Simulation summary

1. copper zinc sulfide (CuZnS₄) (P2₁/c): r2SCAN average distance from Cu to its 6 nearest neighbors 2.450 Å
2. La-Cu-Ni compound LaCu₄Ni (Cmmm): PBEsol average distance from Cu to its 6 nearest neighbors 2.490 Å